With r2SCAN+rVV10, we obtain for C₁₂H₁₀Br₃N₂Sb (P-1, no. 2) a hole mass (at 3° from b) of 4.0 m_e, a hole mass (at 9° from the normal to the ab plane) of 8.4 m_e and a hole mass (at 13° from the normal to the bc plane) of 39 m_e.